Computed values

1. gaseous SiH(OEt)3, name: triethoxysilane: binary-encounter-Bethe (BEB) theory on G0W0 levels//ωB97X-D3(BJ) (remark: not checked against measurements) total electron-impact ionization cross section at 100 eV 25.3 Å², total electron-impact ionization cross section at 200 eV 20.4 Å², total electron-impact ionization cross section at 500 eV 12.1 Å², total electron-impact ionization cross section at 1000 eV 7.40 Å²
2. gaseous Nb(vinyl)F4, name: tetrafluoro(vinyl)niobium: binary-encounter-Bethe (BEB) theory on G0W0 levels//ωB97X-D3(BJ) (remark: not checked against measurements) total electron-impact ionization cross section at 100 eV 13.5 Å², total electron-impact ionization cross section at 200 eV 11.8 Å², total electron-impact ionization cross section at 500 eV 7.52 Å², total electron-impact ionization cross section at 1000 eV 4.72 Å²
3. gaseous Nb(O)H3, name: trihydridooxoniobium: binary-encounter-Bethe (BEB) theory on G0W0 levels//ωB97X-D3(BJ) (remark: not checked against measurements) total electron-impact ionization cross section at 100 eV 7.44 Å², total electron-impact ionization cross section at 200 eV 6.00 Å², total electron-impact ionization cross section at 500 eV 3.58 Å², total electron-impact ionization cross section at 1000 eV 2.19 Å²
4. gaseous CaCl2, name: calcium dichloride: binary-encounter-Bethe (BEB) theory on G0W0 levels//ωB97X-D3(BJ) (remark: not checked against measurements) total electron-impact ionization cross section at 100 eV 9.93 Å², total electron-impact ionization cross section at 200 eV 7.35 Å², total electron-impact ionization cross section at 500 eV 4.08 Å², total electron-impact ionization cross section at 1000 eV 2.41 Å²
5. gaseous IrCl4, name: iridium tetrachloride: binary-encounter-Bethe (BEB) theory on G0W0 levels//ωB97X-D3(BJ) (remark: not checked against measurements) total electron-impact ionization cross section at 100 eV 18.5 Å², total electron-impact ionization cross section at 200 eV 14.5 Å², total electron-impact ionization cross section at 500 eV 8.38 Å², total electron-impact ionization cross section at 1000 eV 5.05 Å²